When the (110) surface of CrIrAl2 in Fm-3m (4.2 Å film) is calculated with PET-OMat-S (machine-learned potential), the surface energy is 1.67 J/m².
We ran r2SCAN+SOC on the (10-11) surface of PdAu2 in R-3m (6.1 Å film) (remark: doubtful: it includes the strain energy of another functional's geometry) and found that its surface energy is 1.40 J/m².
We ran MS-PBEl on La8Ge5Bi in I-4 (remark: doubtful: the cell isn't fully relaxed) and found that its density of states within about 0.4 eV of the Fermi level is 0.602 states/eV per atom.
When a tetragonal Ti3VCo4(110) slab in P4/mmm (4.1 Å film) is calculated with r²SCAN (remark: doubtful), the net magnetic moment is 0.07 μB per atom.
When a substitutional tin impurity at the yttrium site (Sn_{Y}) in y-Y2Si2O7 (1 in 8) is calculated with r²SCAN, the calculated widest gap near the Fermi level is 2.728 eV and the calculated gap between filled and empty levels is 0.668 eV.
When Ga substituting for Ge in Mg2GeO4 in Imma (1 in 4) is calculated with PBEsol (remark: doubtful: the moment doesn't fit the electron count, so bands are partly filled on this k-mesh), the net spin moment of the cell is 0.516 μB and the largest spin moment on one atom is 0.141 μB.
When a substitutional potassium impurity at the strontium site (K_{Sr}) (15-fold site) in monoclinic Sr3Cu4Al2 in C2/m (1 in 9) is calculated with r²SCAN, the substitution energy is 1.19 eV.
When a neutral P vacancy (site 2 of 3) in Ga6P3As2Sb in Pm (24-atom cell, from the pure elements) is calculated with r²SCAN, the formation energy is 3.32 eV.
When a substitutional arsenic impurity at the selenium site (As_{Se}) in monoclinic Sb6S2Se2Te5 in C2/m (16.7% As) is calculated with HSE06+D3(BJ), the calculated widest gap near the Fermi level is 0.318 eV and the calculated gap between filled and empty levels is 0.000 eV.
When a substitutional iodine impurity at the sulfur site (I_{S}) in monoclinic Zn3SSe2 in Cc (1 in 6) is calculated with r²SCAN, the lattice constant a is 6.924 Å, the lattice constant b is 12.00 Å, the lattice constant c is 6.898 Å, the mean distance from the doped site to its 4 nearest neighbours is 2.794 Å and the change in volume per atom is 4.084 %.
We ran r2SCAN+rVV10 on a neutral vacancy on the magnesium sublattice (V_{Mg}) in tetragonal Mg2Pt6B in P4/mmm (36-atom cell, from the pure elements) and found that its formation energy is 3.68 eV.
We ran HSE06+D3(BJ) on monoclinic InGa5Te4S2 in Cm and found that its calculated widest gap near the Fermi level is 1.442 eV and its calculated gap between filled and empty levels is 1.442 eV.
When a trigonal Hf2ZrC2N(10-10) slab in P-3m1 (11.3 Å film) is calculated with HSE06, the work function is 4.54 eV.
We ran r2SCAN+rVV10 on Si substituting for C in Y2CI2 in R-3m (1 in 7) and found that its calculated widest gap near the Fermi level is 0.695 eV and its calculated gap between filled and empty levels is 0.695 eV.
We ran HSE06 on orthorhombic ordered Ba0.5Sr0.5O in Cmmm (remark: doubtful: two programs disagree under PBEsol) and found that its volume is 24.9 Å³ per atom.
We ran vdW-DF on tetragonal HfZrPt2AlBi in I-4 (remark: doubtful: it includes the strain energy of another functional's geometry) and found that its formation energy is -0.83 eV per atom.